La$_2$O$_2$Se [P$\bar{3}$m1] was studied in BLYP (remark: doubtful), where its m$_e$* equals 0.91 mₑ.

Within GFN1-xTB (tight binding), cubic BAs [F-43m] (+1.5% biaxial strain in the (001) plane) is found to have a m$_e$* of 0.37 mₑ.

Al$_2$InN$_3$ [I$\bar{4}$m2] was studied in DFT (PBEsol), where its m$_e$* equals 0.21 mₑ.

Within WC, InLiO$_2$ [I4$_1$/amd] (under biaxial strain of +1% in the (001) plane) is found to have a m$_e$* of 0.29 mₑ.